r²SCAN run on m-hafnium dioxide, carbon–silicon defect pair (C_O–Si_Hf), q = -2, 4-fold coordinated O site, host O–Hf bond lengths 2.14–2.25 Å finished: Bader charge of one Hf atom 3.8 Å from the defect center = 2.63 e, ⟨q_Bader⟩ over 2 Hf atoms at 3.9 Å from the defect centre = 2.65 e